First-principles data

crystal & space group & system & method & remark & result & measured \\
\hline
Au2 Mg3 Pt1(110) slab & P4/mmm, #123 & 4.5 Å film & HSE06 hybrid DFT & doubtful & DOS near E$_F$ (about ±0.2 eV) 0.419 states/eV per atom & - \\
Pd3 Rh2 & - & (0001) film, about 11 Å thick ({111} on the underlying cubic axes), with Ru for the outermost Rh & GGA-PBEsol & - & DOS near E$_F$ (about ±0.2 eV) 1.495 states/eV per atom & - \\
α-TiCl3 & R-3 & sheet, 1 layer & DFT-LDA & - & DOS near E$_F$ (about ±0.2 eV) 0.823 states/eV per atom; DOS spin polarization near E$_F$ 99.14 %; maximum site-projected spin moment 0.738 Bohr magnetons & - \\
Cu3 Zr1(10$\bar{1}$0) slab & P6$_3$/mmc, #194 & 9.7 Å film & optB88-vdW & - & DOS near E$_F$ (about ±0.2 eV) 0.617 states/eV per atom & - \\
Al4 Ni1 Pt1 Ru2(110) slab & P4mm, #99 & 10.6 Å film & MGGAC & - & DOS near E$_F$ (about ±0.2 eV) 0.434 states/eV per atom & - \\
Au1 In1 Zr1 & - & (10-10) film, about 12 Å thick (on the ordered crystal's own axes), with Pd for the outermost Au & GGA-PBEsol & - & DOS near E$_F$ (about ±0.2 eV) 0.813 states/eV per atom & - \\
In1 La1 Ni1(10$\bar{1}$0) slab & P$\bar{6}$2m, #189 & 19.2 Å film & r2SCAN meta-GGA & - & DOS near E$_F$ (about ±0.2 eV) 0.820 states/eV per atom & - \\
Fe1 Ir1 Ti2(110) slab & P4/mmm, #123 & 8.4 Å film & r2SCAN meta-GGA & doubtful & DOS near E$_F$ (about ±0.2 eV) 0.671 states/eV per atom; DOS spin polarization near E$_F$ -17.82 %; maximum site-projected spin moment 2.223 Bohr magnetons & - \\
Ga2 Sc2 Zr1 & - & (101) film, about 12 Å thick (on the ordered crystal's own axes), with Sn for the outermost Ga & HSE06 hybrid DFT & - & DOS near E$_F$ (about ±0.2 eV) 0.682 states/eV per atom & - \\
YPd2Sb & P63/mmc & - & r2SCAN meta-GGA & - & DOS near E$_F$ (about ±0.2 eV) 0.581 states/eV per atom & - \\
Ti4C2AsP & P-6m2 & (11-20) surface, 4.7 Å film & HSE06 hybrid DFT & doubtful & DOS near E$_F$ (about ±0.2 eV) 0.223 states/eV per atom & - \\
Au3 Bi2 Sn2(110) slab & C2/m, #12 & 12.1 Å film & HSE06 hybrid DFT & - & DOS near E$_F$ (about ±0.2 eV) 0.367 states/eV per atom & - \\
LaPd2SbP & P4/nmm & - & MS-B86bl & doubtful & DOS near E$_F$ (about ±0.2 eV) 0.348 states/eV per atom & - \\
Fe1 Sc4 Te1(001) slab & C2/c, #15 & 7.6 Å film & GGA-PBEsol & - & DOS near E$_F$ (about ±0.2 eV) 1.068 states/eV per atom & - \\
In2 Rh1(311) slab & Fm$\bar{3}$m, #225 & 11.4 Å film & optB88-vdW & doubtful & DOS near E$_F$ (about ±0.2 eV) 0.568 states/eV per atom & - \\
Ba5 Ga1 Mg4 & - & (110) film, about 9 Å thick ({110} on the underlying cubic axes), with Al for the outermost Ga & GGA-PBEsol & - & DOS near E$_F$ (about ±0.2 eV) 1.102 states/eV per atom & - \\
SrNi4Sn2 & - & (101) film, about 8 Å thick, with Cu for the outermost Ni & r2SCAN meta-GGA & - & DOS near E$_F$ (about ±0.2 eV) 0.601 states/eV per atom & - \\
Au1 Ta1 & - & (101) film, about 12 Å thick ({111} on the underlying cubic axes), with Zr for the outermost Ta & GAM & - & DOS near E$_F$ (about ±0.2 eV) 0.878 states/eV per atom & - \\
As3 Ba2 La4 N2(101) slab & I4/mmm, #139 & 9.5 Å film & HISS & - & DOS near E$_F$ (about ±0.2 eV) 0.454 states/eV per atom & - \\
Al1 Cu1 Mn1 Pt1(110) slab & F$\bar{4}$3m, #216 & 10.6 Å film & DFT-LDA & - & DOS near E$_F$ (about ±0.2 eV) 0.488 states/eV per atom; DOS spin polarization near E$_F$ -11.57 %; maximum site-projected spin moment 3.688 Bohr magnetons & - \\
Cu2 Ge2 U1 & I4/mmm, #139 & - & HSE12 & - & DOS near E$_F$ (about ±0.2 eV) 0.220 states/eV per atom; DOS spin polarization near E$_F$ 34.71 %; maximum site-projected spin moment 2.535 Bohr magnetons & ordered moment 1.6 μB (ThCr2Si2 type, for U) \\
Ba8La & I4/mmm & (100) surface, 19.0 Å film & GGA-PBEsol & - & DOS near E$_F$ (about ±0.2 eV) 1.919 states/eV per atom & - \\
NbRh & P2/m & (001) surface, 4.5 Å film & r2SCAN meta-GGA & - & DOS near E$_F$ (about ±0.2 eV) 1.228 states/eV per atom & - \\
In1 Ti5 & P$\bar{6}$2m, #189 & - & GGA-PBEsol & - & DOS near E$_F$ (about ±0.2 eV) 0.927 states/eV per atom; Voigt–Reuss–Hill shear modulus 52.39 GPa; polycrystalline Young's modulus (Hill) 137.1 GPa; single-crystal elastic constant C11 188.3 GPa; single-crystal elastic constant C12 88.74 GPa; single-crystal elastic constant C13 75.77 GPa & - \\
Co1 Nb1 Ru1 & - & (11-20) film, about 8 Å thick, with Al for the outermost Co & r2SCAN meta-GGA & - & DOS near E$_F$ (about ±0.2 eV) 0.662 states/eV per atom & - \\
Ge1 Si5 V1 W2(110) slab & I4mm, #107 & 4.5 Å film & r2SCAN meta-GGA & - & DOS near E$_F$ (about ±0.2 eV) 0.555 states/eV per atom & - \\
Ag2 La1 Pd5(100) slab & I4/mmm, #139 & 6.2 Å film & GGA-PBEsol & - & DOS near E$_F$ (about ±0.2 eV) 0.449 states/eV per atom & - \\
Ag2 La1 Y1(110) slab & P4/mmm, #123 & 7.7 Å film & SCAN+rVV10 & - & DOS near E$_F$ (about ±0.2 eV) 0.889 states/eV per atom & - \\
Al1 Co1 Ti1(001) slab & Cmcm, #63 & 4.0 Å film & mBEEF & - & DOS near E$_F$ (about ±0.2 eV) 1.130 states/eV per atom & - \\
Fe10Si & C2/m & (100) surface, 14.9 Å film & GGA-PBEsol & - & DOS near E$_F$ (about ±0.2 eV) 0.956 states/eV per atom; DOS spin polarization near E$_F$ 2.17 %; maximum site-projected spin moment 2.855 Bohr magnetons & - \\
Al1 Ge1 Sc1(100) slab & C2/m, #12 & 16.4 Å film & HSE12+SOC & - & DOS near E$_F$ (about ±0.2 eV) 0.337 states/eV per atom & - \\
As1 La4 Te3(10$\bar{1}$0) slab & R$\bar{3}$m, #166 & 5.1 Å film & rev-vdW-DF2 & - & DOS near E$_F$ (about ±0.2 eV) 0.550 states/eV per atom & - \\